Simulation summary

Calculations on the (103) surface of RbAgCdTe2 (I-4m2) with r²SCAN+rVV10 (remark: may be polar) yield a surface energy γ of 0.36 J/m^2.
Calculations on Mg4N12OP6 (4 1 1) (I-43m, #217) with r2SCAN (remark: may be polar) yield a surface energy γ of 2.25 J/m^2.
With r2SCAN, we obtain for AuCu2Se4V (1 1 1) (P-42m, #111) (remark: may be polar) a surface energy γ of 0.51 J/m^2.
With r2SCAN, we obtain for the (3-1-24) surface of LaFe6Ni2TlSb24 (R-3) (no spin) a surface energy γ of 1.02 J/m^2.
Calculations on the (021) surface of Pb4Zr3TiO12 (Pm) with r2SCAN yield a surface energy γ of 0.99 J/m^2.
Calculations on the (11-4) surface of Zr3TiTa16N24 (C2/m) with r2SCAN yield a surface energy γ of 1.94 J/m^2.
With r2SCAN, we obtain for Cs2GaLuO4 (1 0 0) (Cc, #9) a surface energy γ of 0.56 J/m^2.
With r2SCAN, we obtain for LuSc5Te10Tl2 (1 0 0) (C2/m, #12) a surface energy γ of 0.27 J/m^2.
With r2SCAN, we obtain for Cu4Li2S8TaV (0 0 1) (P-42m, #111) a surface energy γ of 0.29 J/m^2.
Calculations on the (001) surface of LaBiOSe2 (P4/nmm) with r²SCAN+rVV10 yield a surface energy γ of 0.28 J/m^2.
Calculations on La2LiMg3 (01-15) (R-3m, #166) with r2SCAN yield a surface energy γ of 0.82 J/m^2.
Calculations on the (010) surface of BeSiAs2 (Pmc21) with r2SCAN yield a surface energy γ of 0.53 J/m^2.
Calculations on Sb2Te (02-21) (P-3m1, #164) with r²SCAN+rVV10 yield a surface energy γ of 0.35 J/m^2.
With r2SCAN, we obtain for bismuth indate (0 1 0) (Pnma, #62) a surface energy γ of 0.88 J/m^2.
Calculations on AlMgP3Si (1 1 -1) (Cc, #9) with r2SCAN (remark: may be polar) yield a surface energy γ of 1.05 J/m^2.
With r2SCAN, we obtain for InTe6Y3 (0 2 1) (Cmc2_1, #36) a surface energy γ of 0.40 J/m^2.
With r2SCAN, we obtain for the (100) surface of YCoN (P42/mmc) a surface energy γ of 1.91 J/m^2.
Calculations on Ca2F2O2 (2 0 -1) (P2_1/m, #11) with r²SCAN+rVV10 yield a surface energy γ of 0.93 J/m^2.
Calculations on HfMo2Nb2Ti3 (0001) (R3m, #160) with r2SCAN yield a surface energy γ of 2.38 J/m^2.
Calculations on nitrogen trifluoride (1 1 1) (I-43m, #217) with r²SCAN+rVV10 yield a surface energy γ of 0.08 J/m^2.
With r2SCAN, we obtain for the (010) surface of Y4Al4O11 (P1) a surface energy γ of 1.59 J/m^2.
Calculations on C3Ga2V5 (10-11) (R-3m, #166) with r2SCAN yield a surface energy γ of 2.32 J/m^2.
With r2SCAN, we obtain for CsSiTe4TlZn (0 0 1) (C2/c, #15) a surface energy γ of 0.10 J/m^2.
Calculations on the (10-10) surface of Mn6WO12 (R-3) with r2SCAN yield a surface energy γ of 0.71 J/m^2.